Within GGA-PBEsol, KInC2O6 (R-3) (remark: without LO-TO splitting) is found to have a highest Γ-point phonon frequency of 1397 1/cm.
γ-tungsten trioxide was studied in PET-OMAD-S (machine-learned potential) (remark: doubtful: the cells may differ in a second way, such as a distortion that only some of them made, so their differences needn't come from the stated change; without LO-TO splitting), where its highest Γ-point phonon frequency equals 1050 1/cm.